{"formula": "orthorhombic ordered In0.5Al0.5As0.5P0.5", "sg": "Pmm2", "case": "-1% biaxial strain in the (001) plane", "xc": "GGA-PBEsol", "average volume per atom [A^3/atom]": 23.8}
{"formula": "CoNi2Pt", "sg": "P2/m", "xc": "optB88-vdW", "remark": "doubtful: it includes the strain energy of another functional's geometry", "E_f [eV per atom]": -0.01}
{"formula": "orthorhombic Al1 Ga1 O4 Zn1", "sg": "Imma", "xc": "HSE06@PBE", "calculated band gap Eg [eV]": 5.02}
{"formula": "monoclinic Ge1 O6 Si2", "sg": "C2", "case": "+1% uniaxial strain along [010]", "xc": "PET-OMat-S (machine-learned potential)", "average volume per atom [A^3/atom]": 13.7}
{"formula": "rhombohedral Gd1 O1 P1 Zn1", "sg": "R-3m", "xc": "GGA-PBE", "net magnetic moment μ [μB per atom]": 1.75}
{"formula": "rhombohedral ordered InP0.2As0.8", "sg": "R3m", "xc": "PET-OMAD-S (machine-learned potential)", "VRH shear modulus G [GPa]": 25.90, "Young's modulus (Voigt–Reuss–Hill average) [GPa]": 67.20, "elastic stiffness c11 [GPa]": 96.55, "elastic stiffness c12 [GPa]": 38.41, "elastic stiffness c13 [GPa]": 31.31, "elastic stiffness c33 [GPa]": 102.2}
{"formula": "half-Heusler TiNiSn", "sg": "F-43m", "xc": "GGA-PBE", "calculated minimum direct energy gap [eV]": 1.169}
{"formula": "CuAlO2", "sg": "R3m", "xc": "r²SCAN", "remark": "doubtful: it includes the strain energy of another functional's geometry", "E_f [eV per atom]": -1.81}
{"formula": "monoclinic Au1 Bi1 O8 Te2", "sg": "P2", "xc": "HSE06@PBE", "calculated band gap Eg [eV]": 1.93}
{"formula": "trigonal ordered GaAs0.875P0.125", "sg": "P3m1", "case": "-0.8% biaxial strain in the (0001) plane", "xc": "GGA-PBEsol", "lattice constant a [Å]": 3.937, "unit cell dimension c [Å]": 26.24, "D_calc [g/cc]": 5.247, "average nearest-neighbor distance [Å]": 2.417, "smallest first-neighbour distance of gallium [Å]": 2.367, "longest Ga–neighbour distance in the first coordination sphere [Å]": 2.458}
{"formula": "InGaN2", "sg": "Pmn21", "case": "+2% biaxial strain in the (001) plane", "xc": "GLLB-SC", "orientationally averaged effective hole mass (harmonic average) [m0]": 0.220}
{"formula": "tetragonal B4 Fe1 Mn1 Mo4", "sg": "P4/m", "case": "+3% biaxial strain in the (001) plane", "xc": "GGA-PBEsol", "average volume per atom [A^3/atom]": 10.7}
{"formula": "thortveitite-type magnesium pyroarsenate", "sg": "C2/m", "xc": "PBE+D3(BJ)", "orientationally averaged effective hole mass (harmonic average) [m0]": 1.386}
{"formula": "MnS", "sg": "Cmc21", "xc": "r²SCAN", "bulk elastic modulus [GPa]": 60, "experiment": "MnS (Fm-3m): bulk modulus 72 GPa"}
{"formula": "monoclinic Cr2 Mn1 P3", "sg": "Pm", "xc": "GGA-PBE", "average volume per atom [A^3/atom]": 12.2}
{"formula": "Mg2CeCu9", "sg": "P63/mmc", "xc": "MACE-MPA-0 (machine-learned potential)", "average volume per atom [A^3/atom]": 15.0}
{"formula": "rhombohedral PbGeO3 (lead metagermanate)", "sg": "R32", "xc": "PBE+D3(BJ)", "electron effective mass [m0]": 0.58}
{"formula": "MgFeTi4O8", "sg": "F-43m", "xc": "GGA-PBEsol", "remark": "doubtful", "E_f [eV per atom]": -2.71}
{"formula": "Ta3NbCo8", "sg": "R3m", "case": "spins alternating (11-20) planes", "xc": "GGA-PBE", "remark": "doubtful: it includes the strain energy of another functional's geometry", "relative energy (reference: run with ferromagnetic initial moments) [meV per Co atom]": 2.78}
{"formula": "trigonal ordered ZrS0.5SeTe0.5", "sg": "P3m1", "case": "on the lattice of Mo2SSe2Te", "xc": "PBE+D3(BJ)", "average nearest-neighbor distance [Å]": 2.624, "⟨dNN⟩ (Zr site, 6-fold coordination) [Å]": 2.667}
{"formula": "trigonal ordered Si0.5Ge0.5", "sg": "P-3m1", "case": "-4.5% uniaxial strain along [0001]", "xc": "GGA-PBEsol", "average transverse strain [%]": 0.860}
{"formula": "monoclinic Al3 As2 In3 Sb4", "sg": "Cm", "case": "+1.5% uniaxial strain along [001]", "xc": "GGA-PBE", "average volume per atom [A^3/atom]": 31.1}
{"formula": "B2Al2N3P", "sg": "Pm", "xc": "HSE06@PBE", "calculated band gap Eg [eV]": 2.16}
{"formula": "rhombohedral Hg5 Sn1", "sg": "R32", "case": "+3% uniaxial strain along [0001], other dimensions held", "xc": "GGA-PBE", "average nearest-neighbor distance [Å]": 3.322, "smallest first-neighbour distance of mercury [Å]": 3.316, "longest Hg–neighbour distance in the first coordination sphere [Å]": 3.511}